0.25 ML O(hcp)/Ru(0001)-(2×2), C atom (in C14H17Ru; bonded to 3 C and Ru; one of 2 alike) of the adsorbed product of the step Ru(EtCp)2 → C14H17Ru* + H* (Ru(EtCp)2 dissociates at a C-H bond of an ethyl's CH3), adsorption density 0.99 nm⁻²; r2SCAN ΔSCF on r2SCAN+rVV10 geometries (remark: not checked against measurements; the product may have lower forms); initial-state part of the C 1s shift (relative to C bonded to 3 C and Ru in gaseous Ru(EtCp)2, after adding the adsorbate-free surface's work function): 1.41 eV